Calculated properties

According to TPSS, Rh$_{7}$Al (No. 225) has a density of states within about 0.2 eV of the Fermi energy of 0.978 states/eV per atom.
According to r2SCAN, B$_{6}$NP$_{5}$ (No. 25) has a ΔH$_{f}$ of -0.42 eV per atom.
At the SevenNet-0 (machine-learned potential) level, Hf4Mo3 (R-3m) shows a V/N of 18.9 Å³ per atom.
According to LDA, CeAu2In (Fm-3m) has a density of states within about 0.2 eV of the Fermi energy of 1.492 states/eV per atom, a spin polarization near the Fermi level of 39.61 % and a largest atomic spin magnetic moment of 0.383 Bohr magnetons.
At the PET-OMat-S (machine-learned potential) level, Co$_{9}$ZnGa$_{2}$ (No. 123) shows a lowest Γ-point phonon frequency excluding acoustic modes (imaginary reported as negative) of 84.53 cm-1.
At the r2SCAN level, Zr2Fe2Cu (C2/c) shows a V/N of 15.4 Å³ per atom.
According to HSE06+D3(BJ), In$_{3}$Ga$_{3}$Se$_{4}$Te$_{2}$ (No. 8) has a computed E$_{g}$ (direct) of 1.203 eV.
At the WC level, W$_{3}$ReMn$_{8}$ (No. 156) shows a computed bandgap of 0.00 eV.
According to r2SCAN, Rh$_{2}$Pt$_{5}$ (No. 12) ([100] axis strained uniaxially by +1%) has a computed bandgap of 0.00 eV.
At the PET-MAD-S 1.6 (machine-learned potential) level, Ir$_{2}$Rh$_{3}$Ag (No. 156) ([0001] axis strained uniaxially by -1.5%) shows a V/N of 14.4 Å³ per atom.
At the evGW@r2SCAN level, ordered Mg$_{0.5}$Zn$_{0.5}$O (No. 122) (+1.5% (001) biaxial strain) shows a computed bandgap of 5.00 eV. Measurements on Mg0.5Zn0.5O (alloy) find a band gap of 4.5 eV (film).
At the MS-PBEl level, Mg4La2AuAg (Pm) (remark: doubtful: it includes the strain energy of another functional's geometry) shows a ΔH$_{f}$ of -0.43 eV per atom.
According to HSE06, AlGaS$_{2}$Te (No. 25) (sheared by +4.5% between the [100] and [001] axes) has a computed bandgap of 3.18 eV.
At the MACE-MPA-0 (machine-learned potential) level, Cs$_{4}$TiVF$_{10}$ (No. 12) shows a V/N of 21.9 Å³ per atom.
At the PBEsol level, Zr3Ta5Si8 (Pm) shows a ΔH$_{f}$ of -0.67 eV per atom.
According to r2SCAN, Ba$_{2}$Cu$_{2}$AsSbF$_{2}$ (No. 99) (+2.4% equibiaxial strain in (001), other strain components zero) has a mean nearest-neighbour (NN) spacing of 2.599 angstrom, a shortest F–X distance (X in the first shell) of 2.667 angstrom and a first-shell F bond distance (max.) of 2.695 angstrom.
According to LDA, Pt$_{5}$NiZn$_{4}$ (No. 123) has a magnetic moment per atom of 0.07 μ_B/atom.
According to Stillinger-Weber (force field), Hg$_{3}$Se$_{2}$Te (No. 157) has a lowest Γ-point phonon frequency excluding acoustic modes (imaginary reported as negative) of 42.48 cm-1.
According to r2SCAN, Sc$_{4}$RhCu$_{3}$ (No. 123) has a single-crystal elastic constant C33 of 147.8 GPa, a single-crystal elastic constant C44 of 48.40 GPa, a Poisson's ratio from the Hill-averaged bulk and shear moduli of 0.334, a polycrystalline longitudinal sound velocity of 5.222 km s⁻¹, a polycrystalline transverse sound velocity of 2.607 km s⁻¹ and a Debye temperature Θ$_{D}$ from the average sound velocity of 339.6 K.
At the LDA level, ZrPt$_{4}$Se$_{8}$Te$_{2}$ (No. 156) shows a computed bandgap of 0.00 eV.
According to rigid-ion Morse (force field), Zn6TiO8 (Fm-3m) (remark: without LO-TO splitting) has a top zone-centre optical mode of 808 cm-1.
According to r2SCAN, copper dialuminide (No. 139) (remark: doubtful: differences from other cells or methods may come from unequal k-meshes, smearings or other settings) has a single-crystal elastic constant C11 of 183.8 GPa, a single-crystal elastic constant C12 of 86.73 GPa, a single-crystal elastic constant C13 of 68.68 GPa, a single-crystal elastic constant C33 of 181.9 GPa and a single-crystal elastic constant C44 of 10.61 GPa.
According to PBEsol, beta-uranium disilicide (+2% (10$\bar{1}$0) biaxial strain) (remark: without LO-TO splitting) has a top zone-centre optical mode of 479 cm-1.
At the PBEsol level, Y$_{2}$Ru$_{2}$Ga$_{3}$ (No. 12) shows a V/N of 18.3 Å³ per atom.
At the PBEsol level, NiTiPt (Imma) (at 4.5 GPa) shows a V/N of 13.6 Å³ per atom.
At the r2SCAN level, AlB$_{5}$N$_{6}$ (No. 156) (-2.4% (10$\bar{1}$0) biaxial strain) shows a V/N of 6.4 Å³ per atom.
At the r2SCAN+D3(BJ) level, NaHS (Cmme) shows an effective mass of electrons of 0.58 mₑ.
According to PBEsol, a nanosheet of ordered Hf$_{0.75}$Ti$_{0.25}$Te$_{2}$ has a computed bandgap of 0.00 eV.
According to r2SCAN, ordered Mg$_{0.5}$Cd$_{0.5}$CN$_{2}$ (No. 166) has a single-crystal elastic constant C13 of 76.23 GPa, a single-crystal elastic constant C33 of 334.1 GPa, a single-crystal elastic constant C44 of 7.17 GPa and a Poisson's ratio from the Hill-averaged bulk and shear moduli of 0.387.
According to MS-B86bl, Sc$_{2}$SnS$_{4}$ (No. 63) (remark: doubtful: it includes the strain energy of another functional's geometry) has a ΔH$_{f}$ of -1.45 eV per atom.
According to r2SCAN, Rh$_{5}$Sn$_{3}$ (No. 65) (-1.2% (001) biaxial strain) has a density of states within about 0.2 eV of the Fermi energy of 0.547 states/eV per atom, a strain-induced change in total energy of 4.391 meV/atom and an average of the two in-plane principal stresses (tension taken as positive) of -3.512 GPa.
According to PBEsol+D3, SrAg$_{2}$GeS$_{3}$Se (No. 3) has a computed bandgap of 0.30 eV.